HSE06 with spin–orbit coupling run on Ga0.75Al0.25P/GaP grown on GaP(001) finished: conduction-band edge of GaP above that of Ga0.75Al0.25P = 0.139 eV, valence-band edge of Ga0.75Al0.25P above that of GaP = -0.147 eV, theoretical band gap of Ga0.75Al0.25P = 2.23 eV, theoretical band gap of GaP = 2.22 eV
r2SCAN+rVV10 run on P21/m TaSe3(10-1) on R-3m Ge4As2Te7(0001) (remark: this method failed a lab check: work of separation) finished: W_sep = 0.276 J m-2